At the DFT (PBEsol) level, a 180° domain wall of (010) orientation in ZrO<sub>2</sub> in its polar orthorhombic Pca2_1 structure (tetragonal pattern, in-register polar layers, -1% biaxial strain perpendicular to the polar axis) (remark: not checked against measurements) shows a polarisation jump ΔP across the wall, oxygen not leaving its cation tetrahedron of 115.4 μC/cm2.
At the DFT (PBEsol) level, the 180° polarization domain wall on (11-20) in wurtzite-structure CuI (armchair inversion domain wall, biaxial strain of -3% normal to the polar axis) (remark: not checked against measurements) shows a domain-to-domain polarization change, ΔP of 58.6 μC/cm2.
According to r2SCAN meta-GGA, a 180° domain wall of (010) orientation in HfO<sub>2</sub> in its polar orthorhombic Pca2_1 structure (Pbca-type wall configuration (polar layers in register, tetragonal pattern reversed) at a biaxial strain of -3% across the polar axis) (remark: not checked against measurements) has a polarization difference across the wall, with oxygen crossing the cation plane of 133.9 μC/cm2.
At the DFT (PBEsol) level, the 180° polarization domain wall on (10-10) in wurtzite-structure AgI (m-plane IDB*, -3% basal-plane biaxial strain) (remark: not checked against measurements) shows a domain-to-domain polarization change, ΔP of 50.4 μC/cm2.
At the r²SCAN+rVV10 level, the 180° domain wall on (100) in polar orthorhombic (Pca21) Hf0.5Zr0.5O2 (with the tetragonal pattern reversed and the polar layers in register, cations ordered in planes that alternate along c, at -1% biaxial strain across the polar axis) (remark: not checked against measurements) shows a polarization difference across the wall, with oxygen crossing the cation plane of 132.9 μC/cm2 and an excess length normal to the domain wall of -5 pm.
At the r²SCAN+rVV10 level, the 180-degree domain wall on (10-10) in R3c-phase LiTaO<sub>3</sub> (the X wall) (remark: not checked against measurements) shows a domain-to-domain polarization change, ΔP of 121.4 μC/cm2, an excess length normal to the domain wall of 1 pm and a largest Bloch-like polar displacement in the wall of 0.000 Å.
At the DFT (PBEsol) level, the 180° domain wall on (10-10) in wurtzite CuBr (the zigzag inversion boundary IDB*, at -3% biaxial strain across the polar axis) (remark: not checked against measurements) shows a domain-to-domain polarization change, ΔP of 68.8 μC/cm2.
At the r2SCAN meta-GGA level, the 180° domain wall on (110) in tetragonal BaTiO3 (at -0.5% biaxial strain across the polar axis) (remark: not checked against measurements) shows a domain-to-domain polarization change, ΔP of 85.8 μC/cm2.